Computed values

With r²SCAN, we obtain for TmMn6Sn6 [P6/mmm] a mean atomic volume of 19 Å^3/atom. With GW (G₀W₀@HSE06), we obtain for V4SrO8 [No. 12] a calculated smallest direct band-gap energy Eg,dir of 2.30 eV, a calculated SOC-corrected band gap of 2.27 eV, an energy separation between the spin-up and spin-down valence band maxima of 2.82 eV, a magnitude of the conduction-band-edge exchange splitting of 0.37 eV, a spectral weight of the quasiparticle peak at the VBM of 0.73 and a quasi-particle pole strength at the conduction band bottom of 0.73. Calculations on TcCl3 [C2/m] with r2SCAN+rVV10 yield a convex hull distance ΔE_hull of 18 meV/atom, an E_coh per atom of 3.61 eV/atom and a calculated density of 3.98 g cm⁻³. With r²SCAN, we obtain for BaPd2Zn2 [I4/mmm] a worst-axis resistivity scaling figure of merit ρ0 × λ of 32.5 ×10⁻¹⁶ Ω m².